At the HSE06-D3(BJ)//r2SCAN+rVV10 level, the reaction ZrH2* + F* + H2(g) → ZrH3* + HF(g) at a top Zr atom (originally bonded to 6 F) on (-111)-oriented β-ZrF<sub>4</sub> surface (simulation cell with a 1.80 nm² cross-section parallel to the surface) (remark: not checked against measurements) shows a reaction energy of the ligand's uptake of 1.75 eV. At the HSE06-D3(BJ)//r2SCAN+rVV10 level, the reaction Zr* + F* + Htfac(g) → Zr(tfac)* + HF(g) (tfac = trifluoroacetylacetonate) at the added Zr atom (originally bonded to 6 F) on β-ZrF4(100) with one added ZrF4 unit (1.54 nm² cell) (remark: not checked against measurements) shows a reaction energy of the ligand's uptake of -0.73 eV.